DFT results

crystal & symmetry & case & theory & remark & result \\
\hline
HfZrO4 & Pc & tantalum-vacancy pair (Ta(Hf)–Va(Zr)), alloy with ordered site occupancies, energetically preferred defect structure taken separately for each charge & DD-r2SCAN & not checked against measurements & Ω_rel for q = -4 with EF at the valence-band maximum 8.9 Å^3; Ω_rel for q = -4 with EF at the conduction-band minimum 0.2 Å^3 \\
theta-Al2O3 & - & iron interstitial defect (Fe(i)), in the energetically most favorable arrangement on its migration route & DFT-HSE06 & not checked against measurements & Ω_rel for q = +1 with EF at the valence-band maximum 12.6 Å^3; Ω_rel for q = +1 with EF at the conduction-band minimum 19.9 Å^3 \\
4H-SiC & P6_3mc & substitutional niobium on the silicon site (Nb(Si)), lowest formation energy configuration for each q & DFT-HSE06 & not checked against measurements & Ω_rel for q = +1 with EF at the valence-band maximum 6.9 Å^3; Ω_rel for q = +1 with EF at the conduction-band minimum 7.3 Å^3; sensitivity of the defect formation energy to biaxial tensile strain in the (001) plane, charge state +1, electron chemical potential at the VBM -261 meV/%; linear coefficient of E_f(ε) for uniaxial stress in the [100] direction, ε > 0 in tension, charge state +1, εF at the VBM -103 meV/% \\
hexagonal GaN & - & arsenic-calcium pair (As(N)–Ca(Ga)), lowest formation energy configuration for each q & DD-r2SCAN & not checked against measurements & Ω_rel for q = +2 with EF at the valence-band maximum 24.9 Å^3; Ω_rel for q = +2 with EF at the conduction-band minimum 36.9 Å^3; sensitivity of the defect formation energy to biaxial tensile strain in the (001) plane, charge state +2, electron chemical potential at the VBM -474 meV/%; dE_f/dε for uniaxial stress ∥ [100] (ε > 0 in tension, q = +2, EF = E_VBM, min. over orientations) -236 meV/%; max. dE_f/dε over orientations (uniaxial stress ∥ [100], tensile ε > 0, q = +2, EF = E_VBM) -40 meV/% \\
C & Fd-3m & magnesium-tin pair (Mg(C)–Sn(C)), lowest formation energy configuration for each q & DFT-HSE06 & - & Ω_rel for q = +1 with EF at the valence-band maximum 22.0 Å^3; Ω_rel for q = +1 with EF at the conduction-band minimum 22.9 Å^3; lower bound over defect orientations of the formation energy change per unit tensile biaxial strain in the (001) plane, charge +1, Fermi level at VBM -1169 meV/%; upper bound over defect orientations of the formation energy change per unit tensile biaxial strain in the (001) plane, charge +1, Fermi level at VBM -1123 meV/%; dE_f/dε for uniaxial stress ∥ [110] (ε > 0 in tension, q = +1, EF = E_VBM, min. over orientations) -757 meV/%; max. dE_f/dε over orientations (uniaxial stress ∥ [110], tensile ε > 0, q = +1, EF = E_VBM) -401 meV/% \\
rock-salt TaC & Fm-3m & helium interstitial defect (He(i)), in the energetically most favorable arrangement on its migration route & DFT-r2SCAN & not checked against measurements & relaxation volume ΔV_rel 5.7 Å^3 \\
wurtzite AlN & - & carbon-gallium pair (C(N)–Ga(Al)), lowest formation energy configuration for each q & DD-r2SCAN & not checked against measurements & V_rel (q = 0) 5.5 Å^3; dE_f/dε for biaxial strain in the (001) plane, tension positive, q = 0 -160 meV/%; strain sensitivity of the defect formation energy under [100] uniaxial tensile stress, signed minimum over orientations (q = 0) -64 meV/%; strain sensitivity of the defect formation energy under [100] uniaxial tensile stress, signed maximum over orientations (q = 0) -52 meV/% \\
rhombohedral perovskite AlLaO3 & - & Bi at the Al position, lowest-energy configuration for each charge state & DFT-HSE06 & rough, as the host's stress is far from linear; not checked against measurements & V_rel (q = 0) 31.1 Å^3; dE_f/dε for biaxial strain in the (001) plane, tension positive, q = 0 -764 meV/%; formation energy change per unit tensile strain under [100] uniaxial stress, defect charge 0 -168 meV/% \\
cassiterite (SnO2) & - & antimony interstitial defect (Sb(i)), in the energetically most favorable arrangement on its migration route & DFT-HSE06 & not checked against measurements & Ω_rel for q = +3 with EF at the valence-band maximum 24.6 Å^3; Ω_rel for q = +3 with EF at the conduction-band minimum 51.0 Å^3 \\
α-quartz SiO2 & P3221 & As on Si's site next to Sn on Si's site, in its lowest form at each charge & DFT-HSE06 & not checked against measurements & Ω_rel for q = +1 with EF at the valence-band maximum 3.9 Å^3; Ω_rel for q = +1 with EF at the conduction-band minimum 20.7 Å^3; sensitivity of the defect formation energy to biaxial tensile strain in the (001) plane, charge state +1, electron chemical potential at the VBM -10 meV/%; dE_f/dε for uniaxial stress ∥ [100] (ε > 0 in tension, q = +1, EF = E_VBM, min. over orientations) -31 meV/%; max. dE_f/dε over orientations (uniaxial stress ∥ [100], tensile ε > 0, q = +1, EF = E_VBM) 36 meV/% \\
hexagonal La2O3 & - & cobalt interstitial defect (Co(i)), in the energetically most favorable arrangement on its migration route & DFT-r2SCAN & not checked against measurements & Ω_rel for q = +1 with EF at the valence-band maximum 6.8 Å^3; Ω_rel for q = +1 with EF at the conduction-band minimum 7.1 Å^3 \\
alpha-quartz GeO2 & P3_121 & hafnium-vacancy pair (Hf(Ge)–Va(Ge)), lowest formation energy configuration for each q & DFT-HSE06 & not checked against measurements & V_rel (q = 0) -20.0 Å^3; dE_f/dε for biaxial strain in the (001) plane, tension positive, q = 0 146 meV/%; strain sensitivity of the defect formation energy under [100] uniaxial tensile stress, signed minimum over orientations (q = 0) -19 meV/%; strain sensitivity of the defect formation energy under [100] uniaxial tensile stress, signed maximum over orientations (q = 0) 137 meV/% \\
diamond-cubic Ge & - & sulfur-vacancy complex (S(Ge)–Va(Ge)), lowest formation energy configuration for each q & DD-r2SCAN & the spin is unsure & V_rel (q = 0) -15.0 Å^3; dE_f/dε for biaxial strain in the (001) plane, tension positive, q = 0 90 meV/%; strain sensitivity of the defect formation energy under [110] uniaxial tensile stress, signed minimum over orientations (q = 0) 3 meV/%; strain sensitivity of the defect formation energy under [110] uniaxial tensile stress, signed maximum over orientations (q = 0) 85 meV/% \\
bixbyite In2O3 & Ia-3 & fluorine-zinc pair (F(O)–Zn(In)), lowest formation energy configuration for each q & DD-r2SCAN & not checked against measurements & Ω_rel for q = +1 with EF at the valence-band maximum -2.2 Å^3; Ω_rel for q = +1 with EF at the conduction-band minimum 3.5 Å^3 \\
baddeleyite (ZrO2) & - & tantalum-hydrogen pair (Ta(Zr)–H(i)), lowest formation energy configuration for each q & DFT-r2SCAN & the pair may not be bound; not checked against measurements & Ω_rel for q = +2 with EF at the valence-band maximum -5.1 Å^3; Ω_rel for q = +2 with EF at the conduction-band minimum -4.9 Å^3; sensitivity of the defect formation energy to biaxial tensile strain in the (001) plane, charge state +2, electron chemical potential at the VBM 63 meV/%; linear coefficient of E_f(ε) for uniaxial stress in the [100] direction, ε > 0 in tension, charge state +2, εF at the VBM 87 meV/% \\
diamond cubic Si & Fd-3m & Au on Si's site next to interstitial F, in its lowest form at each charge & DD-r2SCAN & - & Ω_rel for q = -1 with EF at the valence-band maximum 15.6 Å^3; Ω_rel for q = -1 with EF at the conduction-band minimum 18.4 Å^3; lower bound over defect orientations of the formation energy change per unit tensile biaxial strain in the (001) plane, charge -1, Fermi level at VBM -125 meV/%; upper bound over defect orientations of the formation energy change per unit tensile biaxial strain in the (001) plane, charge -1, Fermi level at VBM -121 meV/%; dE_f/dε for uniaxial stress ∥ [110] (ε > 0 in tension, q = -1, EF = E_VBM, min. over orientations) -123 meV/%; max. dE_f/dε over orientations (uniaxial stress ∥ [110], tensile ε > 0, q = -1, EF = E_VBM) 10 meV/% \\